Calculated properties

IrFCl⁻ + Cl dissociation channel of electron attachment to an isolated IrFCl2 molecule | ωB97M-V//ωB97X-D3(BJ) (remark: not checked against measurements) | thermodynamic threshold energy at 0 K: -0.35 eV
gas-phase dissociative ionization e⁻ + GeCl(NMe2) → GeCl + NMe2⁺ + 2 e⁻ | r²SCAN-D4//ωB97X-D3(BJ) (remark: not checked against measurements; a ground state's spin is unsure; the ion is taken intact, though it has a lower isomer) | thermodynamic threshold energy at 0 K: 11.78 eV
process e⁻ + Mo(NH2)4 → Mo(NH2)3⁻ + NH2 (DEA, gas phase) | CCSD(T)//ωB97X-D3(BJ) (remark: not checked against measurements; spin-contaminated) | thermodynamic threshold energy at 0 K: 2.62 eV
the gas-phase dissociative electron attachment e⁻ + IrCl(CO)2 → IrCl(CO)⁻ + CO | B2GP-PLYP-D3(BJ)//ωB97X-D3(BJ) (remark: not checked against measurements) | thermodynamic threshold energy at 0 K: -0.65 eV
gas-phase dissociative ionization e⁻ + Hf(NMe2)(OMe) → Hf(NMe2)⁺ + OCH3 + 2 e⁻ | ωB97M-V//ωB97X-D3(BJ) (remark: not checked against measurements) | thermodynamic threshold energy at 0 K: 10.99 eV
process e⁻ + RhCl(CO)3 → RhCl(CO)2⁻ + CO (DEA, gas phase) | ωB97M-V//ωB97X-D3(BJ) (remark: not checked against measurements) | thermodynamic threshold energy at 0 K: -0.89 eV
dissociative electron ionisation of an isolated RuClBr2 molecule into RuClBr⁺, atomic bromine and 2 outgoing electrons | B2GP-PLYP-D3(BJ)//ωB97X-D3(BJ) (remark: not checked against measurements) | thermodynamic threshold energy at 0 K: 11.47 eV
gas-phase ion-pair formation e⁻ + MoCpMe → MoMe⁺ + Cp⁻ + e⁻ | ωB97M-V//ωB97X-D3(BJ) (remark: not checked against measurements) | thermodynamic threshold energy at 0 K: 8.71 eV